First-principles data

HSE06 run on C10H8CaF4O6 (space group C2/c) finished: theoretical VBM–CBM gap = 4.5 eV
r²SCAN+U run on Ca2MnAl2Si3O13 (space group P21/m) finished: conduction-band density-of-states effective mass = 11 m_0, conduction band effective density of states Nc at 300 K = 9.1e+20 per cm³, energy distance to the next-lowest conduction band with the same spin orientation = 0.02 eV, separation between Ec↑ and Ec↓ = 0.53 eV, mh* = 19 m_0, hole DOS effective mass = 17 m_0